Calculated properties

rVV10 run on HfZrPtS6 in P3m1, No. 156, +0.75% biaxial strain parallel to (0001) finished: energy difference ΔE with respect to the unstrained lattice = 1.290 meV atom⁻¹, direction-averaged in-plane stress σ_ip (positive for tension) = 1.258 GPa
PET-MAD-S 1.6+D3(BJ) (machine-learned potential) run on ordered GaTe0.125Se0.875 in P3m1, No. 156, uniaxial ε_[11-20] = +1.5%, ε_⊥ = 0 finished: energy difference ΔE with respect to the unstrained lattice = 1.618 meV atom⁻¹, stress along the uniaxial loading direction (positive for tension) = 1.349 GPa
DFT-PBEsol run on LiY2AuO2Te2 in P-4m2, No. 115, [100] axis strained uniaxially by +2.4% finished: energy difference ΔE with respect to the unstrained lattice = 3.804 meV atom⁻¹, stress along the uniaxial loading direction (positive for tension) = 2.632 GPa
DFT (r2SCAN) run on marcasite-type ruthenium dinitride, [001] axis strained uniaxially by +1.5% finished: energy difference ΔE with respect to the unstrained lattice = 2.307 meV atom⁻¹, stress along the uniaxial loading direction (positive for tension) = 5.509 GPa
GAM run on ordered In1.5Ga0.5NAs in Cm, No. 8, +0.5% biaxial strain parallel to (010) finished: energy difference ΔE with respect to the unstrained lattice = 0.443 meV atom⁻¹, direction-averaged in-plane stress σ_ip (positive for tension) = 0.751 GPa
DFT (r2SCAN) run on tetragonal silicon(IV) sulfide in I-42d, No. 122, [001] axis strained uniaxially by -4.5% finished: energy difference ΔE with respect to the unstrained lattice = 3.727 meV atom⁻¹, stress along the uniaxial loading direction (positive for tension) = -1.162 GPa
PET-OMat-S (machine-learned potential) run on ordered In0.25Ga0.25Al0.5N in P-42m, No. 111, biaxially strained by +2.4% in the (110) plane, cell otherwise fixed finished: energy difference ΔE with respect to the unstrained lattice = 16.80 meV atom⁻¹, direction-averaged in-plane stress σ_ip (positive for tension) = 8.777 GPa
PET-OMAD-S+D3(BJ) (machine-learned potential) run on GaAlTeS in P3m1, -2.4% biaxial strain in the (0001) plane, other dimensions held finished: energy difference ΔE with respect to the unstrained lattice = 10.48 meV atom⁻¹, direction-averaged in-plane stress σ_ip (positive for tension) = -3.071 GPa
DFT (r2SCAN) run on KAlSiO4 in I-4, No. 82, +2.4% biaxial strain parallel to (110) finished: energy difference ΔE with respect to the unstrained lattice = 5.951 meV atom⁻¹, direction-averaged in-plane stress σ_ip (positive for tension) = 2.519 GPa
DFT-PBEsol run on BaB2GeO6 in R-3, No. 148, [0001] axis strained uniaxially by -1.5% finished: energy difference ΔE with respect to the unstrained lattice = 0.635 meV atom⁻¹, stress along the uniaxial loading direction (positive for tension) = -1.150 GPa
N12 run on InPS3Se in P1, +3% uniaxial strain along [001], other dimensions held finished: energy difference ΔE with respect to the unstrained lattice = 1.724 meV atom⁻¹, stress along the uniaxial loading direction (positive for tension) = 0.984 GPa
BEEF-vdW run on δ-TaNO, +0.75% biaxial strain parallel to (001) finished: energy difference ΔE with respect to the unstrained lattice = 1.711 meV atom⁻¹, direction-averaged in-plane stress σ_ip (positive for tension) = 2.807 GPa
DFT (r2SCAN) run on rutile SnO2 in P42/mnm, +3.6% biaxial strain in the (110) plane finished: energy difference ΔE with respect to the unstrained lattice = 46.97 meV atom⁻¹, direction-averaged in-plane stress σ_ip (positive for tension) = 16.34 GPa
DFT-PBEsol run on ordered Mg0.5Hg0.5Se in I-42d, No. 122, uniaxial ε_[001] = +2%, ε_⊥ = 0 finished: energy difference ΔE with respect to the unstrained lattice = 2.089 meV atom⁻¹, stress along the uniaxial loading direction (positive for tension) = 1.213 GPa
PET-OMat-S (machine-learned potential) run on SrAuIn2Ge in I4mm, No. 107, [110] axis strained uniaxially by +0.5% finished: energy difference ΔE with respect to the unstrained lattice = 0.145 meV atom⁻¹, stress along the uniaxial loading direction (positive for tension) = 0.335 GPa
OFR2 run on ordered Mg0.75Cd0.25Te in P-43m, No. 215, [111] axis strained uniaxially by -1.5% finished: energy difference ΔE with respect to the unstrained lattice = 1.236 meV atom⁻¹, stress along the uniaxial loading direction (positive for tension) = -0.737 GPa
PET-OMat-S (machine-learned potential) run on antifluorite dimagnesium silicide, [111] axis strained uniaxially by +1% finished: energy difference ΔE with respect to the unstrained lattice = 0.717 meV atom⁻¹, stress along the uniaxial loading direction (positive for tension) = 1.062 GPa
DFT (LDA) run on InGaZnO4 (indium gallium zinc oxide) in R3m, No. 160, [1-100] axis strained uniaxially by -1.5% finished: energy difference ΔE with respect to the unstrained lattice = 1.259 meV atom⁻¹, stress along the uniaxial loading direction (positive for tension) = -2.296 GPa
EAM (force field) run on Ag in Fm-3m, +1.6% uniaxial strain along [111] finished: energy difference ΔE with respect to the unstrained lattice = 1.911 meV atom⁻¹, stress along the uniaxial loading direction (positive for tension) = 2.220 GPa
DFT-PBEsol run on YScIn2N4 in C2/m, No. 12, -1.2% biaxial strain parallel to (001) finished: energy difference ΔE with respect to the unstrained lattice = 3.873 meV atom⁻¹, direction-averaged in-plane stress σ_ip (positive for tension) = -4.205 GPa
PET-MAD-S 1.6+D3(BJ) (machine-learned potential) run on ordered Cd0.25Hg0.75O in Pm, No. 6, -2% biaxial strain parallel to (010) finished: energy difference ΔE with respect to the unstrained lattice = 7.078 meV atom⁻¹, direction-averaged in-plane stress σ_ip (positive for tension) = -3.843 GPa
SevenNet-0 (machine-learned potential) run on SrGeF6 (strontium hexafluorogermanate) in Fm-3m, No. 225, biaxially strained by +2.4% in the (111) plane, cell otherwise fixed finished: energy difference ΔE with respect to the unstrained lattice = 6.972 meV atom⁻¹, direction-averaged in-plane stress σ_ip (positive for tension) = 2.315 GPa
DFT (LDA) run on BeAl2Te3Se in P1, -3% uniaxial strain along [100] finished: energy difference ΔE with respect to the unstrained lattice = 3.101 meV atom⁻¹, stress along the uniaxial loading direction (positive for tension) = -1.202 GPa
DFT (r2SCAN) run on monoclinic hafnium(IV) oxide in P21/c, No. 14, [100] axis strained uniaxially by -1.2% finished: energy difference ΔE with respect to the unstrained lattice = 1.355 meV atom⁻¹, stress along the uniaxial loading direction (positive for tension) = -2.906 GPa